Computed values

HCO/NiSi(111) with mixed Ni/Si termination | RPBE//rev-vdW-DF2 (remark: the same calculation in rev-vdW-DF2 missed its lab check) | formation energy relative to CH4(g), H2O(g) and H2(g) 1.27 eV
Si-terminated hexagonal MoSi2(10-11) with adsorbed NH2 | RPBE//rev-vdW-DF2 (remark: the same calculation in rev-vdW-DF2 missed its lab check) | reaction energy of formation from gaseous NH3 and gaseous H2 -0.72 eV